Within Boltzmann equation in r2SCAN, Sr3CaCo4N4 (Pmmm) (temperature: 300) is found to have a r2SCAN average phonon linewidth-to-frequency ratio at 300 K of 1.2 % and a Wigner coherence term as a fraction of the total lattice thermal conductivity at 300 K (r2SCAN, Boltzmann transport) of 1.65 %.